{"formula": "phosphosilicate glass with one P to eight Si (modelled as Si32P4O74)", "case": "reaction P-O + HCl → P-Cl + H-O of one molecule with one P-O bond, at one 1.58 Å bond picked for a low transition state, with the attacked P bonded to 4 O, and the leaving O to 1 P and 1 Si at an angle of 137° to the bond, with the molecule beside it, before it reacts", "xc": "r²SCAN+rVV10", "remark": "the glass is a bond-switching model", "q_Bader(attacked P) [e]": 3.78, "Bader charge on the leaving O atom [e]": -1.59, "Bader charge q of the Cl from the incoming molecule [e]": -0.48, "Bader charge q(H) of the transferred atom [e]": 0.44}
{"formula": "BPSG with an atomic ratio B:P:Si = 3:2:14 (modeled as Si28B6P4O75)", "case": "reaction P=O + HF → P(F)-OH of one molecule with one P=O bond, at one 1.45 Å bond picked as typical, with the attacked P bonded to O at 1.45, O at 1.57, O at 1.57 and O at 1.58 Å, and the double bond's O to P at 1.45 Å, the 2nd of 2 such, in the product", "xc": "r²SCAN+rVV10", "remark": "the glass is a bond-switching model", "q_Bader(attacked P) [e]": 3.81, "Bader net atomic charge q(O) of the double-bond oxygen [e]": -1.38, "Bader charge q of the F from the incoming molecule [e]": -0.82, "Bader charge q(H) of the transferred atom [e]": 0.66}